Simulation summary

δ-Pd$_2$Al$_3$, magnesium atom occupying an aluminum lattice site (6-fold site), 1 of 27 replaced | DFT-r2SCAN | mean density of states in a window of roughly ±0.4 eV centred on E$_F$: 0.228 states/eV per atom
Sr2TaNb4O9 (P4/mmm), Se substituting for O (next to 2 Ta), 1 in 18 | DFT-HSE06 | mean density of states in a window of roughly ±0.4 eV centred on E$_F$: 0.146 states/eV per atom
Y$_2$Ni$_3$ZnGa$_4$ (P$\bar{4}$m2), neutral nickel on the yttrium site, 30-atom host supercell | DFT-HSE06 | mean density of states in a window of roughly ±0.4 eV centred on E$_F$: 0.467 states/eV per atom
CdSn$_2$Se$_3$ (I4/mmm) | TM | mean density of states in a window of roughly ±0.4 eV centred on E$_F$: 0.122 states/eV per atom